DFT results

| Formula | Symmetry | Case | Method | Remark | Result |
|---|---|---|---|---|---|
| slab model of the monoclinic ZrO$_2$ ($\bar{1}$11) surface (P21/c, free-standing, 6 cation layers) | - | Sm-doped at the slab center, 2 Sm on Zr sites and 1 oxygen vacancy per 44 Å², unpassivated | r2SCAN+rVV10 | not checked against measurements | effective coordination number averaged over Sm sites 6.65; mean distance from Sm to its bonded neighbours 2.330 Å; average Bader charge on the samarium atoms 2.14 e; minimum distance between samarium atoms 3.65 Å; minimum distance between Sm and the oxygen vacancy 1.85 Å; mean bond-vector change far from the dopant atoms 0.07 Å |
| amorphous In-Ga-Zn oxide (In:Ga:Zn = 2:3:1) | - | O atom (bonded to 2 In, 1 Ga and 1 Zn; 3.53 Å from the defect) at an O vacancy with one H 2.1 Å away (charge -1; as H on metal; the missing O was bonded to 1 In and 2 Ga; the metals nearest to the vacant site are Ga at 1.6 Å, Ga at 1.6 Å, In at 2.3 Å, Ga at 3.5 Å and Ga at 3.8 Å) | r2SCAN meta-GGA | not checked against measurements; a learned potential made the glass; metals trap two of the electrons, and in HSE06 such forms are almost never as stable as charge +1; without the cell's charged background, about 0.2 eV higher per unit of positive charge; with the core hole its sign may differ | initial-state chemical shift of the O 1s binding energy from its mean in the defect-free film 0.29 eV; ΔE$_B$(O 1s, initial state) with respect to the same site in the defect-free cell -0.04 eV |
| substitutional copper (Cu_Ga) with additional hydrogen near the a-SiO$_2$/a-InGaZnO$_4$ heterointerface | - | 2.8 Å into the a-InGaZnO$_4$ from interface 1 | TASK | one site in one model; a metastable level in HSE06; the glass itself may hold the carrier; not checked against measurements | +1/0 trap level above the valence band edge of amorphous InGaZnO$_4$ 0.28 eV |
| transition state of the gas-phase protolysis Ir(EtCp)(CO)2 + HI → IrI(CO)2 + EtCpH | - | singlet path; EtCpH: 1-ethylcyclopentadiene | ωB97X-D3(BJ) | - | d(H–C) of the forming bond 1.31 Å; MBO of the forming H–C bond 0.53 |
| oxygen vacancy (V_O) in the vicinity of the β-Ga$_2$O$_3$($\bar{2}$01)/amorphous SiO$_2$ interface | - | 3.0 Å into the amorphous SiO2 from interface 1, at a site bonded to 2 Si, Fermi level at the VBM of β-Ga2O3, against O2 molecules | HSE06 hybrid DFT | one site in one model; not checked against measurements | ΔH$_f$ (q = +1) 3.83 eV; ΔH$_f$ (q = 0) 5.36 eV |
| adsorbate-free Si(100) with tilted dimers in a p(2×2) arrangement | - | band of the C-H stretch of CH3 bonded to N (mixed with the antisymmetric C-H stretch of CH3 bonded to N; the higher in wavenumber of 2 such; one mode per cell) at the reacting site after the step HfCp(NMe2)3 → Hf(C5H5)(NMe2)2* + NMe2*, cell area 1.2 nm² | rev-vdW-DF2 | the product may have lower forms | average length of the bonds undergoing the stretching vibration 1.109 Å |
| ordered Hf$_{0.5}$Zr$_{0.5}$O$_2$ | Cmmm | point defect Mn$_\text{Zr}$ | r2SCAN with HSE06 band edges | this method missed its lab check on levels | zero-phonon energy for electron capture at a centre of charge 0 2.95 eV; relaxation energy for electron capture in charge state 0 1.14 eV; ⟨ħω⟩ (e⁻ capture, initial q = 0) 73 meV; lower bound on the electron–phonon coupling strength (Huang–Rhys S) for electron capture at defect charge 0 15.5; classical barrier for nonradiative electron capture in the 0 charge state 0.71 eV; emission FWHM at 300 K for electron capture in charge state 0 0.72 eV |
| interstitial O near the interface of monoclinic HfO2(001) on amorphous SiO2 | - | 0.1 Å into the monoclinic HfO2 from interface 1, bonded to 1 O at charge +2, bonded to 2 Si at charge -2, Fermi level at the VBM of monoclinic HfO2, against O2 molecules | r2SCAN meta-GGA | one site in one model; includes a wider rearrangement of the stack; not converged with the cell's size; its depth differs with its charge; not checked against measurements | ΔH$_f$ (q = -2) 3.43 eV |